At the r2SCAN+rVV10 level, (3-aminopropyl)triethoxysilane adsorbed on hydroxylated α-Al2O3(0001), with 15.3 bridging OH per nm² (undissociated, 0.73 molecules/nm²) (remark: not checked against measurements) shows an adsorption energy E_ads (negative = exothermic) of -1.42 eV. According to ωB97M-V//r2SCAN+rVV10, SiMe3F adsorbed on Si(100)-(2×1), with one OH and one H on each dimer, and every OH on the same side of the row (undissociated, 0.85 molecules/nm²) (remark: not checked against measurements) has an adsorption energy E_ads (negative = exothermic) of -0.47 eV. According to ωB97M-V//r2SCAN+rVV10, trimethylsiloxy-functionalized α-cristobalite SiO2(101) (2.4 OSiMe3 and 2.4 OH per nm²) with adsorbed Mo(C6H6)2 (undissociated, 0.61 molecules/nm²) (remark: not checked against measurements; one of several forms of this termination) has an adsorption energy E_ads (negative = exothermic) of -0.61 eV. At the RPA+rSE@PBEsol//r2SCAN+rVV10 level, NH3(ads) on surface-fluorinated monoclinic-phase HfO2(-111) with 18.3 F per 100 Å² (undissociated, 0.76 molecules/nm²) (remark: not checked against measurements; the surface is metastable, as it has a lower form; a bond of the surface opens) shows an adsorption energy E_ads (negative = exothermic) of -1.38 eV. At the r2SCAN+rVV10//rev-vdW-DF2 level, MoCl4 on Mo(110) with 23.2 preadsorbed B atoms per nm² (A = 1.12 nm²) (remark: the same calculation in rev-vdW-DF2 missed its lab check on clean surfaces; an adsorbed state may be short-lived) shows an E_ads (negative if bound) of -3.65 eV. According to RPA@PBEsol//r2SCAN+rVV10, EtSH adsorbed on bare anatase TiO2(101) (undissociated, 0.86 molecules/nm²) has an adsorption energy E_ads (negative = exothermic) of -0.87 eV. At the RPBE//rev-vdW-DF2 level, Ru(EtCp)(dmpd) adsorbed on Ru(0001) precovered with 5.0 O per nm² (1.59 nm² cell, dmpd: 2,4-dimethylpentadienyl) (remark: the same calculation in rev-vdW-DF2 missed its lab check on clean surfaces) shows an E_ads (negative if bound) of 0.39 eV and a shift in adsorption energy vs. the clean surface (positive if weaker) of -0.24 eV. At the ωB97M-V//r2SCAN+rVV10 level, H2S on AlN(0001) terminated by a 3:1 mix of NH2 and NH3 on the top Al atoms (undissociated, 1.00 molecules/nm²) (remark: not checked against measurements; the slab has an unscreened polarization field) shows an adsorption energy E_ads (negative = exothermic) of -0.23 eV.